First-principles data

Si vacancy near the heterointerface of Si$_{0.5}$Ge$_{0.5}$ coherently grown on Si(001), Si side of interface 1, 7.5 Å in, site bound to 4 Si
functional: HSE06
remark: one site in one model; this method missed its lab check
ε(-1/-2) − E$_{VBM}$, Si: 0.88 eV
thermodynamic transition level (-1/-2), energy below the conduction band minimum of Si: 0.25 eV

amorphous ternary oxide containing indium and zinc in a mole ratio of 2 to 1, Zn atom (neighbours O at 1.99, 2.00 and 2.02 Å; H at 1.67 Å; nearest metal Zn at 3.02 Å; 1.67 Å from the defect) at interstitial H (charge -1; as H on metal; nearest metals Zn at 1.7 Å, In at 2.0 Å, Zn at 2.5 Å, In at 3.1 Å and In at 3.3 Å)
functional: LAK ΔSCF on r2SCAN geometries
remark: not checked against measurements; a learned potential made the glass; usually not the lowest form at this charge; includes a lasting rearrangement of the glass; without the cell's charged background, about 0.2 eV higher per unit of positive charge
XPS chemical shift ΔE$_b$ of the Zn 2p level relative to its mean in the defect-free film: 0.00 eV

TMS-functionalized amorphous SiO$_2$ with 2.1 O-TMS groups/nm² and 2.1 OH groups/nm², etch step (*O)3Si(OSi(CH3)3) + H2O(g) → (*O)2Si(OH)(OSi(CH3)3) + *OH (H2O breaking the Si-O back bond), four-coordinate Si site, Si-O = 1.59/1.61/1.65/1.65 Å in the initial state, 1.65 Å bond dissociates, 1.45 nm² periodic cell
functional: HSE06-D3(BJ)//r2SCAN+rVV10 with a CCSD(T) cluster correction
remark: not checked against measurements; one patch of a glass that a learned potential made; one site of one small amorphous model
E$_{ads}$ of the reactant (negative if bound): -0.31 eV
energy change on forming the product from the separated reactants: -0.99 eV

cubic scandium oxide, Ta incorporated on the Sc sublattice, at the 24d position, 6 × O at ⟨d⟩ = 2.12 Å
functional: DD-RSH-CAM
free-to-bound emission linewidth at 300 K (hole capture in charge state +1): 0.77 eV

bixbyite indium oxide, N incorporated on the O sublattice, q = -1, no scattering by free electrons or holes
functional: PBEsol (partly with r2SCAN force constants) + T-matrix and Boltzmann transport
remark: the same calculation in r2SCAN missed its lab check on dopants that give free carriers; the defect's scattering is probably a little low
defect concentration giving Δκ$_L$/κ$_L$,0 = −10% at 300 K: 7.7e+20 cm^-3

amorphous InGaZnO_x (In/Ga/Zn molar ratio 1/1/2), O atom (bonded to 2 Ga and 1 Zn; 2.88 Å from the defect) at an O vacancy holding one H (charge +1; as H on metal; the missing O was bonded to 2 Ga and 1 Zn; nearest metals Ga at 1.8 Å, Zn at 2.2 Å, Ga at 2.9 Å, Zn at 3.1 Å and Zn at 3.2 Å)
functional: HSE06 on r2SCAN geometries
remark: such values missed their lab check; a learned potential made the glass; includes a lasting rearrangement of the glass
¹⁷O quadrupole coupling C_Q (eQV_zz/h): 5.55 MHz

one P atom interacting with a free-standing 1H-WS$_2$ monolayer containing one V_S on its top face
functional: HSE06-D3(BJ) on r2SCAN+rVV10 geometries
remark: r2SCAN+rVV10 missed the one such barrier measured; bonds of the sheet break open; new bonds form within the sheet; a lower path may be missing; the atom probably desorbs more easily than it passes; partly strain, at r2SCAN+rVV10's lattice constant
top-to-bottom penetration barrier from the landing site: 6.66 eV
penetration barrier from the landing site, approaching from below: 2.41 eV

hydroxylated ($\bar{1}$11)-oriented monoclinic HfO$_2$ surface with 2.3 × 10¹⁴ terminal and 2.3 × 10¹⁴ bridging OH per cm², band of the skeletal bend at C bonded to two C and N (mixed with the skeletal bend at CH bonded to two C; skeletal bend at Hf bonded to N and six O; the 3rd highest in wavenumber of 3 such; one mode per cell) at the reacting site after the step OH* + aniline → NHPh* + H2O, supercell cross-section 1.3 nm²
functional: rev-vdW-DF2
remark: not checked against measurements; the product may have lower forms
I$_{IR}$ per cell (E ⊥ surface): 0.6 km/mol

near-interface Al-Sn bond in amorphous Al$_2$O$_3$/SnO(001), 0.7 Å into the SnO from interface 1, total charge 0, reaction: Al-Sn + HF → Al-F + H-Sn
functional: HISS
remark: one path at one site in one model; may include a change elsewhere in the stack; the end differs between HSE06 and r2SCAN; not checked against measurements
ΔE$_{rxn}$: -0.26 eV

2H-molybdenum disulfide, Sc incorporated on the Mo sublattice
functional: HSE06
remark: less sure for a partly filled d or f shell; not checked against measurements
charge-state transition level (1-/2-) under the CBM: 0.47 eV

amorphous InGaZnO_x (In/Ga/Zn molar ratio 1/4/1), Ga atom (bonded to 4 O; 3.73 Å from the defect) at an O vacancy (charge +2; the missing O was bonded to 1 In, 2 Ga and 1 Zn; nearest metals Ga at 1.9 Å, Zn at 2.2 Å, In at 2.3 Å, Ga at 2.4 Å and Ga at 3.5 Å)
functional: LAK on r2SCAN geometries
remark: such values missed their lab check; a learned potential made the glass; includes a lasting rearrangement of the glass
gallium-71 quadrupolar coupling C_Q: -19.1 MHz

polar orthorhombic (Pca21) ZrO$_2$ with Sn on 6.25% of the cation sites, in-plane cell vectors of the polar phase's (001) plane scaled by 0% biaxial strain, own orientation of lowest energy, one special quasi-random Zr$_{30}$Sn$_2$O$_{64}$ cell
functional: r²SCAN
remark: not checked against measurements
calculated VBM–CBM gap (counting any defect levels): 4.21 eV

amorphous ternary oxide containing indium and zinc in a mole ratio of 1 to 5, Zn atom (bonded to 4 O; 3.26 Å from the defect) at interstitial H (charge -1; as H on metal; nearest metals Zn at 1.6 Å, In at 1.9 Å, Zn at 2.2 Å, Zn at 3.1 Å and In at 3.2 Å)
functional: r²SCAN
remark: not checked against measurements; a learned potential made the glass; usually not the lowest form at this charge; includes a lasting rearrangement of the glass; without the cell's charged background, about 0.2 eV higher per unit of positive charge; with the core hole its sign may differ
initial-state ΔBE(Zn 1s) vs. the Zn mean in the defect-free film: -0.02 eV
initial-state contribution to the Zn 1s binding energy shift, referenced to the same atom with no defect present: 0.15 eV

rutile titanium dioxide, Tc incorporated on the Ti sublattice, charge -2, spin 3/2, about Cs symmetry, nucleus: Ti with 6 O at 1.87 to 2.02 Å, 3.56 Å from the atom with the most spin
functional: PBEsol on HSE06 geometries
remark: hardly checked against measurements for such a metal; this charge is never the stable one; the orbital term is left out, and may be large
A$_{dip}$(⁴⁷Ti) (A∥ = A$_{iso}$ + 2A_dip): -0.67 MHz

H$_2$O(ads) → OH(ads) + H(ads) on Ir(111) at a CH$_2$CHCH$_2$ precoverage of 2.9 nm⁻², cell cross-section 1.03 nm^2
functional: RPBE//rev-vdW-DF2
remark: any barrier to entering the layer is left out
saddle-point energy with respect to the gaseous reactant: 0.99 eV

rhodium (Fm$\bar{3}$m, #225), Sn randomly substituted for Rh, defect-to-lattice-site ratio 12.0:100, frozen ions, orientationally averaged
functional: LDA + Kubo-Greenwood on PBEsol geometries
residual resistivity ρ$_0$: 44.0 μΩ·cm
specific residual resistivity of the defects ρ$_0$/c: 3.7 μΩ cm per % of sites

amorphous In-Zn oxide (In:Zn = 5:1), In atom (bonded to 6 O at 2.08 to 2.53 Å), defect-free, quenched sample 6
functional: r2SCAN with semicore states
remark: such values missed their lab check, which had only other elements; a learned potential made the glass
QCC C_Q for In-115: 359 MHz

rutile tin dioxide, Co incorporated on the Sn sublattice, defect conc. 1E20/cm³, zero charge, 1 unpaired e⁻, directional avg.
functional: r2SCAN + T-matrix and Boltzmann transport
remark: this method missed its lab check; leaves out scattering by the defect's spin or reorientation
lattice thermal conductivity at 300 K with defect scattering from the mass difference only: 42.9 W m-1 K-1
LTC at 300 K with the defect modelled solely by changes in interatomic force constants: 40.9 W m-1 K-1

N on O's site in amorphous Ga-Zn oxide (Ga:Zn = 1:1), at an O site originally bonded to Ga at 1.86 Å, Ga at 1.87 Å, Zn at 1.93 Å
functional: DD-PBE0
remark: a learned potential made the glass; not checked against measurements, and a related check on crystals missed; a single hole may be bound too weakly; one site in one model
charge-state transition level (1+/0) under the CBM: 2.67 eV
charge-state transition level (0/1-) under the CBM: 1.77 eV
charge-state transition level (1+/0) referenced to the VBM: 1.75 eV
charge-state transition level (0/1-) referenced to the VBM: 2.65 eV

amorphous In-Ga oxide (In:Ga = 1:5), O atom (bonded to 1 In and 2 Ga; 2.58 Å from the defect) at an O vacancy holding one H (charge +1; as H on metal; the missing O was bonded to 1 In and 2 Ga; nearest metals Ga at 1.8 Å, In at 2.3 Å, Ga at 3.0 Å, Ga at 3.6 Å and Ga at 3.7 Å)
functional: LAK on r2SCAN geometries
remark: such values missed their lab check; a learned potential made the glass; includes a lasting rearrangement of the glass
¹⁷O quadrupole coupling C_Q (eQV_zz/h): 2.13 MHz

bare β-Ga2O3(010), N atom (in C6H16NSi; bonded to 2 C and Si, and to Ga of the surface) of reacted SiH3(NiPr2) (split into C6H16NSi (on Ga and O) and H (on Ga)), coverage 0.73 per nm²
functional: r2SCAN ΔSCF on r2SCAN+rVV10 geometries
remark: its lab check passed, but had no case like this; the surface is metastable, as it has a lower form; other products may be lower
N 1s core ionization energy (relative to the vacuum level of the surface with no adsorbate, calibrated using one experimental peak): 404.47 eV

tetragonal (P4mm) PbZr$_{0.5}$Ti$_{0.5}$O$_3$(001) sandwiched between short-circuited Al(001) electrodes, 16 cation planes thick, ending in (Zr,Ti)O2 below and PbO above, ordered alloy, fcc Al strained to fit the film, abrupt single-domain model, polarized toward the top interface, at the interface that the polarization points away from
functional: r2SCAN+rVV10
remark: not checked against measurements; an electrode reconstructed
areal number density of film O to electrode Al contacts: 12.6 per nm²
length of the shortest contact between oxygen in the film and aluminum in the electrode: 1.85 Å
avg. contact length, film O to electrode Al: 1.85 Å
areal number density of film Zr to electrode Al contacts: 12.6 per nm²
length of the shortest contact between zirconium in the film and aluminum in the electrode: 2.98 Å
avg. contact length, film Zr to electrode Al: 3.07 Å

germanium (Fd$\bar{3}$m, #227), Au_Ge at the 30° Shockley partial, Burgers vector 1/6⟨112⟩, line along ⟨110⟩, glide plane (111), core structure: glide set, with its core atoms paired along the line, one defect per 16.1 Å of line
functional: r²SCAN
remark: not checked against measurements
bulk defect level (+1/0) above E$_v$: 0.05 eV
bulk defect level (0/-1) above E$_v$: 0.14 eV

α-alumina (R$\bar{3}$c, #167), pair made of Ca incorporated on the Al sublattice and Ge incorporated on the Al sublattice, ground-state configuration in each charge state
functional: HSE06
remark: not checked against measurements
charge-state transition level (2+/1+) referenced to the VBM: 0.37 eV
pressure coefficient of the (+2/+1) charge transition level with respect to the valence band edge: -9 meV/GPa
pressure coefficient of E$_C$ − ε(+2/+1): 60 meV/GPa